compound  case  method  remark  charge state of lowest formation energy with EF at the silicon valence band edge [e]  q at EF = E_CBM of Si [e]
ordinary bond between two Si atoms with extra F close to where SiO2 meets the (001) face of silicon (interface model 2)  1.9 Å deep in Si, measured from interface 1  HSE  one site in one model; shallow levels aren't counted; the passivant doesn't stay bonded at the defect; the defect moves or rebonds away from this site; its rebonding leaves an atom further out short of a bond  1  -1